- Mg2SnS3O [Cm, #8], strained +3.6% in shear between [001] and [010]: PET-OMAD-S (machine-learned potential) (remark: without LO-TO splitting) highest zone-center phonon frequency 552 cm⁻¹
- TiAuAl [Immm]: DFT (r2SCAN) resistivity at 300 K 45.4 μΩ cm
- solid hydrogen peroxide (HO), under 6 GPa: HSE06+D3 lattice constant a 3.776 Å, lattice constant c 7.297 Å, density 2.172 g/cm³, mean distance to the nearest neighbour 0.998 Å, shortest distance from H to its first shell of neighbours 0.998 Å, longest distance from H to its first shell of neighbours 0.998 Å [experimental value: HO (solid, P41212) at ambient pressure: density 1.6434 g/cm³ (268.7 K); HO (tetragonal, P41212) at ambient pressure: a = 4.06, c = 8 Å]
- MgPb4Se2S3 [Imm2, #44]: PET-MAD-S 1.6 (machine-learned potential) formation energy -0.83 eV per atom
- Ru5Pt [P-62m, #189]: PET-MAD-S 1.6 (machine-learned potential) shear modulus (Hill average) 141.9 GPa, Young's modulus (Hill average) 362.8 GPa, elastic constant C11 465.6 GPa, elastic constant C12 172.4 GPa, elastic constant C13 157.8 GPa, elastic constant C33 548.6 GPa
- ordered Ge0.2Si0.8 [I-4m2, #119]: GFN1-xTB (tight binding) (remark: without LO-TO splitting) highest zone-center phonon frequency 439 cm⁻¹
- ordered Rb0.5K0.5Sr0.75Ca0.25Sb [Fmm2, #42]: hybrid DFT (HSE06) calculated band gap 1.82 eV
- Sc2ZnTiO6 [R-3]: SevenNet-0 (machine-learned potential) elastic constant C44 54.66 GPa, Poisson's ratio (Hill average) 0.313, longitudinal speed of sound in a polycrystal 7.205 km/s, transverse speed of sound in a polycrystal 3.760 km/s, elastic Debye temperature 553.7 K
- K2SnCl6 [P-3m1]: SOGGA formation energy -1.47 eV per atom [experimental value: K2SnCl6 (Fm-3m): formation enthalpy -1518 kJ/mol, or -1.748 eV/atom (single crystal, 298 K)]
- ordered Al0.25In0.75Te [I422, #97]: DFT-PBEsol highest zone-centre vibration of the computed cell 180.5 cm⁻¹
- ordered ReSTe0.5Se0.5 [Imm2, #44]: DFT-PBEsol longitudinal speed of sound in a polycrystal 4.119 km/s, transverse speed of sound in a polycrystal 2.328 km/s, elastic Debye temperature 285.3 K
- ordered Hf0.25Zr0.75GeSb [I4mm, #107]: DFT (r2SCAN) density 8.077 g/cm³, mean distance to the nearest neighbour 2.843 Å, lattice constant a 5.397 Å, lattice constant c 17.36 Å, mean distance from Hf to its 9 nearest neighbours 2.939 Å, mean distance from Zr to its 9 nearest neighbours 2.947 Å
- actinium oxide [P-3m1, #164]: DFT (r2SCAN) (remark: without LO-TO splitting) highest zone-center phonon frequency 420 cm⁻¹
- Ni3NCl2I [Pm]: hybrid DFT (HSE06) (remark: doubtful) calculated band gap 1.10 eV
- CaSr3S4 [Cmmm]: PET-OMat-S+D3(BJ) (machine-learned potential) (remark: without LO-TO splitting) highest zone-center phonon frequency 262 cm⁻¹
- GaB [R3m, #160]: hybrid DFT (HSE06) density of states within about 0.2 eV of the Fermi level 0.186 states/eV per atom, mean Fermi velocity 13.78 10⁵ m/s
- ordered In0.5Ga0.5S0.75Te0.25 [Cm, #8]: SevenNet-0+D3(BJ) (machine-learned potential) formation energy -0.55 eV per atom
- magnesium nitride [P63/mmc, #194]: DFT-PBEsol lowest optical phonon at the zone centre (negative if imaginary) 138.0 cm⁻¹, mean lattice thermal conductivity at 300 K 10.47 W/(m K), lattice thermal conductivity across the c axis at 300 K 9.050 W/(m K), lattice thermal conductivity along the c axis at 300 K 13.31 W/(m K), mean lattice thermal conductivity at 300 K with a single isotope of each element 10.67 W/(m K)
- Zr2TiSnS6Se2 [Cm, #8]: rVV10 formation energy -1.24 eV per atom
- Sr3Sc2O5S [P4/mmm, #123], (001) biaxial strain, ε = +2.25%: PET-MAD-S 1.6 (machine-learned potential) energy relative to the unstrained cell 11.48 meV/atom, mean in-plane stress, positive in tension 4.991 GPa
- SbNS2Cl6 [Immm, #71], under 1.5 GPa: PBEsol+D3 calculated smallest direct gap 0.560 eV
- K2PbBr4 [C2/m]: DFT (r2SCAN) hole mass (harmonic mean over directions) 1.086 m_e
- AgAu3SnSb [Pmm2, #25]: DFT-PBEsol volume 20.0 Å³ per atom
- MgLaMn2Al [F222, #22]: hybrid DFT (HSE06) (remark: doubtful: this method may have relaxed the cell to another structure than the given one) largest spin moment on one atom 4.555 μB